DFT results

r²SCAN+rVV10 run on TlCu2SnCl8 in #2 finished: electron effective mass along the b axis = 5.2 m0
r²SCAN+rVV10 run on C8H8O2S2 in #2 finished: conduction-band effective mass at 24° from the a axis = 2.3 m0, effective mass of electrons (8° from the normal to the a–c plane) = 5.7 m0, electron effective mass at 14° from [10−1] = 6.5 m0